First-principles data

Formula	Space group	Case	Functional	Lowest optical phonon at the zone centre (negative if imaginary) [cm⁻¹]
In$_2$Ga$_3$P$_3$Bi$_2$	R3m, No. 160	fixed In$_2$Ga$_3$As$_3$Bi$_2$ cell	PET-MAD-S 1.6 (machine-learned potential)	29.32
Pt6InSi	P4/mmm	-	PBEsol	-29.17